Computed values

the gas-phase addition WOF4 + SiH3N(CH3)2 → W(N(CH3)2)(SiH3O)F4 was studied in PBE0-D3(BJ)//ωB97X-D3(BJ) (ωB97X-V for some structures) (remark: not checked against measurements), where its heat of reaction ΔH at 298 K equals -78.9 kJ mol⁻¹.

Within HSE06 on r2SCAN geometries, a Zn atom (bonded to 5 O; 2.66 Å from the defect) at an O vacancy holding one H (charge +1; as H on metal; the missing O was bonded to 1 Ga and 3 Zn; nearest metals Zn at 1.6 Å, Ga at 2.3 Å, Zn at 2.5 Å, Ga at 3.0 Å and Zn at 3.2 Å) in a-InGaZnO (In:Ga:Zn = 1:3:6) (remark: such values missed their lab check; a learned potential made the glass) is found to have a C_Q (e²qQ/h) of ⁶⁷Zn of 15.8 MHz.